{"compound": "Ge₂S₆SiSnTe₂", "space_group": "P1", "method": "PBEsol", "mean distance from S to its 2 nearest neighbours [Å]": 2.271}
{"compound": "AlInS₂", "space_group": "C2/m", "method": "r2SCAN", "mean distance from S to its 2 nearest neighbours [Å]": 2.246}
{"compound": "Al4Te5S", "space_group": "Cm", "method": "HSE06", "mean distance from S to its 2 nearest neighbours [Å]": 2.311, "mean distance from Te to its 2 nearest neighbours [Å]": 2.620}
{"compound": "OS₃Si₂", "space_group": "C2", "method": "HSE06", "mean distance from S to its 2 nearest neighbours [Å]": 2.124, "mean distance from O to its 2 nearest neighbours [Å]": 1.637}
{"compound": "In₂STe", "space_group": "Ima2", "method": "HSE06", "mean distance from S to its 2 nearest neighbours [Å]": 2.488}
{"compound": "Al₂In₂S₃Se", "space_group": "Cm", "method": "r2SCAN", "mean distance from S to its 2 nearest neighbours [Å]": 2.242, "mean distance from Se to its 2 nearest neighbours [Å]": 2.391}
{"compound": "Hg₄S₃Se", "space_group": "Pm", "method": "r²SCAN+D3(BJ)", "mean distance from S to its 2 nearest neighbours [Å]": 2.383, "mean distance from Se to its 2 nearest neighbours [Å]": 2.487}
{"compound": "Hg₂SSe", "space_group": "P2₁/m", "method": "r²SCAN+D3(BJ)", "mean distance from S to its 2 nearest neighbours [Å]": 2.387, "mean distance from Se to its 2 nearest neighbours [Å]": 2.495}